r²SCAN+D3(BJ) gives TaMoSe<sub>2</sub>Te<sub>2</sub> in P3m1, No. 156 an E<sub>form</sub> of -0.6 eV atom⁻¹.

DFT-PBE predicts that NaLiGe<sub>2</sub> in Imm2, No. 44 (remark: doubtful: it includes the strain energy of another functional's geometry) has an E<sub>form</sub> of 0.1 eV atom⁻¹.

PET-OMat-S (machine-learned potential) gives LuTe in P-6m2 an E<sub>form</sub> of -1.1 eV atom⁻¹.

PET-OMat-S (machine-learned potential) gives Na<sub>2</sub>CdSn in P6<sub>3</sub>/mmc, No. 194 an E<sub>form</sub> of -0.2 eV atom⁻¹.

PW91 gives IrCo<sub>3</sub>GeSi<sub>3</sub> in R3, No. 146 an E<sub>form</sub> of -0.4 eV atom⁻¹.

DFT-PBEsol predicts that Ge<sub>3</sub>Si in R3m, No. 160 (remark: doubtful: it includes the strain energy of another functional's geometry) has an E<sub>form</sub> of 0.0 eV atom⁻¹.

PET-OMAD-S (machine-learned potential) predicts that GaAlN<sub>2</sub> in P3m1, No. 156 has an E<sub>form</sub> of -1.0 eV atom⁻¹.

optB86b-vdW gives rock-salt yttrium(III) nitride in Fm-3m, No. 225 (remark: doubtful: it includes the strain energy of another functional's geometry) an E<sub>form</sub> of -2.0 eV atom⁻¹. Experiment gives YN (Fm-3m) a formation enthalpy of -299.2 kJ/mol (cubic, 298 K).

DFT (LDA) predicts that InBN<sub>2</sub> in R3m, No. 160 (remark: doubtful: it includes the strain energy of another functional's geometry) has an E<sub>form</sub> of -0.2 eV atom⁻¹.

DFT (r2SCAN) predicts that Si<sub>2</sub>CGe in R3m, No. 160 has an E<sub>form</sub> of 0.3 eV atom⁻¹.

DFT-PBEsol predicts that nickel monosilicide in Cmmm, No. 65 has an E<sub>form</sub> of -0.4 eV atom⁻¹. In experiments on NiSi (Pnma), the formation enthalpy is -20.5 kcal/mol (298 K).

DFT (LDA) predicts that Zr2SeTe3 in Pm (remark: doubtful: it includes the strain energy of another functional's geometry) has an E<sub>form</sub> of -1.0 eV atom⁻¹.